[r²SCAN] CaBi2S4 (R-3m, #166), sheet, 1 monolayer (remark: doubtful: it includes the strain energy of another functional's geometry): ΔE_f = -0.98 eV/atom
[SevenNet-l3i5+D3(BJ) (machine-learned potential)] Ca2H3F (Pmc21): ΔE_f = -1.43 eV/atom
[optB86b-vdW] Cr3Rh5 (Amm2, #38) (remark: doubtful: it includes the strain energy of another functional's geometry): ΔE_f = -0.03 eV/atom
[rVV10] TeS (C2) (remark: doubtful: it relaxed to a cell whose proportions differ from the given one's by over 8%): ΔE_f = -0.05 eV/atom
[PET-OMat-S (machine-learned potential)] Co5Ir7 (Cmmm, #65): ΔE_f = 0.03 eV/atom
[SCAN+rVV10] TbAgTe2 (P-421m, #113) (remark: not the ground state; doubtful: it includes the strain energy of another functional's geometry): ΔE_f = -1.00 eV/atom
[MACE-MPA-0+D3(BJ) (machine-learned potential)] Al2TaNbO8 (P2, #3): ΔE_f = -3.04 eV/atom
[rev-vdW-DF2] WSi (P4/nmm, #129) (remark: doubtful: it includes the strain energy of another functional's geometry): ΔE_f = -0.21 eV/atom
[LDA] Cr5Mn (C2/m, #12) (remark: doubtful: it includes the strain energy of another functional's geometry): ΔE_f = 0.02 eV/atom
[HSE06] NiAgCu2Al6 (P3m1, #156) (remark: doubtful: it includes the strain energy of another functional's geometry): ΔE_f = -0.25 eV/atom
[PET-MAD-S 1.6 (machine-learned potential)] La3RhZn3SnGe (P-6, #174): ΔE_f = -0.71 eV/atom
[rev-vdW-DF2] Ni2SnTe2 (P63/mmc, #194), sheet, 1 monolayer: ΔE_f = -0.20 eV/atom
[OFR2] CoAl3 (P42/mnm, #136) (remark: doubtful: it includes the strain energy of another functional's geometry): ΔE_f = -0.39 eV/atom; vs measured: CoAl3 (phase not stated): formation enthalpy -36.4 kcal/mol (298 K)
[r2SCAN+SOC] MoIr3Al2 (P4/mmm): ΔE_f = -0.76 eV/atom
[LDA] In7GaAs6Sb2 (Pm, #6) (remark: doubtful: it includes the strain energy of another functional's geometry): ΔE_f = -0.16 eV/atom
[LDA] MgTiZn2 (Fm-3m, #225) (remark: doubtful: it includes the strain energy of another functional's geometry): ΔE_f = -0.12 eV/atom
[HSE06] CaMg2Zn9 (C2/m) (remark: doubtful: it includes the strain energy of another functional's geometry): ΔE_f = -0.17 eV/atom
[LDA] TiMo3Se2Te6 (P3m1, #156) (remark: doubtful: it includes the strain energy of another functional's geometry): ΔE_f = -0.46 eV/atom
[PET-OMat-S+D3(BJ) (machine-learned potential)] Cu2In2TeSeS2 (P1): ΔE_f = -0.37 eV/atom
[HSE06] Cs2AgCl (Cmcm, #63) (remark: doubtful: it includes the strain energy of another functional's geometry): ΔE_f = -1.00 eV/atom
[r2SCAN+D3(BJ)] V2Pt3Se5Te5 (Cm), sheet, 1 layer: ΔE_f = -0.39 eV/atom
[r²SCAN] Pb8Te7Se (Fmm2, #42): ΔE_f = -0.48 eV/atom
[PET-OMat-S (machine-learned potential)] KAcCl4 (P4/mmm, #123): ΔE_f = -2.51 eV/atom
[PBEsol] SrMgZn2F8 (Cmmm): ΔE_f = -2.95 eV/atom
[PET-OMat-S (machine-learned potential)] Fe2Pt2Ni3 (I4/mmm, #139): ΔE_f = -0.06 eV/atom
[r²SCAN] yttrium tetraboride (YB4) (P4/mbm, #127): ΔE_f = -0.67 eV/atom; vs measured: formation enthalpy -261.7 kJ/mol (UB4 type, 298 K, reaction calorimetry with Pt)
[LAK] Sn2PtSe4S2 (C2/m, #12) (remark: doubtful: it includes the strain energy of another functional's geometry): ΔE_f = -0.38 eV/atom
[LDA] BaPtAuBi2 (P21/m, #11) (remark: doubtful: it includes the strain energy of another functional's geometry): ΔE_f = -0.56 eV/atom
[HSE06] La2Al2Se (R-3m) (remark: doubtful: it includes the strain energy of another functional's geometry): ΔE_f = -1.25 eV/atom
[MACE-MPA-0 (machine-learned potential)] IrCo2Al (P4/mmm, #123) (remark: doubtful: it relaxed to a cell whose proportions differ from the given one's by over 8%): ΔE_f = -0.22 eV/atom
[HSE06] CsTiSeS2 (P-1, #2): ΔE_f = -1.38 eV/atom
[r²SCAN] HfTaW2Si2 (Fmm2, #42): ΔE_f = -0.38 eV/atom